Calculated properties

1. Co₂PBr (space group P-6m2, #187), -1% biaxial strain in the (0001) plane: DFT-PBE avg. Fermi velocity v_F 2.110 10⁵ m/s, E(ε) − E(0) 2.071 meV per atom, mean in-plane stress (negative in compression) -2.288 GPa
2. Li₂Zn (space group P6/mmm, #191): DFT-PBEsol (remark: doubtful) avg. Fermi velocity v_F 6.902 10⁵ m/s
3. SnPb₃ (space group P-4m2, #115), on the lattice of GePb3: DFT-PBE (remark: doubtful) avg. Fermi velocity v_F 6.661 10⁵ m/s
4. LiRuCd₂ (space group Fm-3m, #225): DFT-PBEsol avg. Fermi velocity v_F 4.302 10⁵ m/s
5. PbSnBi2 (space group P3m1): DFT-PBE (remark: doubtful) avg. Fermi velocity v_F 5.746 10⁵ m/s
6. ZrN (space group P6₃/mmc, #194): LAK (remark: doubtful) avg. Fermi velocity v_F 4.549 10⁵ m/s
7. InPb₃ (space group Fm-3m, #225): DFT-PBEsol (remark: doubtful) avg. Fermi velocity v_F 9.134 10⁵ m/s
8. CeS (space group Fm-3m, #225): DFT-r2SCAN avg. Fermi velocity v_F 1.345 10⁵ m/s, G_VRH 55.61 GPa, VRH-averaged elastic modulus E 138.4 GPa, single-crystal elastic constant C11 241.6 GPa, single-crystal elastic constant C12 14.61 GPa, single-crystal elastic constant C44 32.97 GPa
9. HfCrN2 (space group P-6m2): DFT-PBE (remark: doubtful) avg. Fermi velocity v_F 2.793 10⁵ m/s
10. L12 Au₃Ni: WC avg. Fermi velocity v_F 5.117 10⁵ m/s
11. ordered CdS₀.₅Se₀.₅ (space group P4/mmm, #123): DFT (LDA) avg. Fermi velocity v_F 4.007 10⁵ m/s
12. CaCuOS (space group Pmmm, #47), at 1.5 GPa: DFT-PBE avg. Fermi velocity v_F 5.957 10⁵ m/s
13. TiS₂ (space group P-3m1, #164), +1.2% biaxial strain in the (0001) plane: DFT (LDA) avg. Fermi velocity v_F 3.606 10⁵ m/s, E(ε) − E(0) 2.964 meV per atom, mean in-plane stress (negative in compression) 2.243 GPa
14. InSb (space group P4/nmm, #129), on the lattice of InBi: PBE+D3(BJ) avg. Fermi velocity v_F 5.879 10⁵ m/s, direction-averaged Drude plasma frequency 3.575 eV, Drude plasma frequency for light polarized in the basal plane 3.852 eV, direction-averaged ρλ 29.62 10⁻¹⁶ Ω m², ρ_0λ within the basal plane 27.44 10⁻¹⁶ Ω m²
15. Cu3Au-type TiPt₃: DFT-PBEsol avg. Fermi velocity v_F 2.796 10⁵ m/s
16. Se (space group C2/m): WC avg. Fermi velocity v_F 5.812 10⁵ m/s
17. PbNbCSn (space group P3m1, #156), at 1 GPa: DFT-PBE (remark: doubtful) avg. Fermi velocity v_F 3.841 10⁵ m/s
18. MnTe (space group P63/mmc): revPBE avg. Fermi velocity v_F 3.416 10⁵ m/s, highest spin moment of any atom 3.705 μB [measured: ordered moment = 5 μB (NiAs type, for Mn)]
19. PtP₂ (space group P-3m1, #164): r2SCAN+rVV10 (remark: doubtful) avg. Fermi velocity v_F 9.832 10⁵ m/s
20. SbSe₃ (space group P4/mmm, #123): DFT-PBE (remark: doubtful) avg. Fermi velocity v_F 10.52 10⁵ m/s
21. B2 TiPt: revPBE (remark: doubtful) avg. Fermi velocity v_F 3.771 10⁵ m/s
22. TiTaN₂ (space group P4/mmm, #123): DFT-PBE (remark: doubtful) avg. Fermi velocity v_F 8.038 10⁵ m/s
23. AlRhCo₂ (space group P2/m, #10), on the lattice of IrRhCo2: DFT-PBEsol (remark: doubtful) avg. Fermi velocity v_F 2.013 10⁵ m/s
24. TlGaBi₂ (space group P3m1, #156), on the lattice of InGaBi2: DFT-PBEsol (remark: doubtful) avg. Fermi velocity v_F 3.374 10⁵ m/s